Calculated properties

TiReS2Se2 (Pm); PBE+D3(BJ); average distance from the Ti site to its 6 nearest neighbors 2.472 Å
AlB<sub>2</sub>As<sub>3</sub> (P-6m2), at 8 GPa; LDA; density of states within about 0.4 eV of the Fermi energy 0.256 states/eV per atom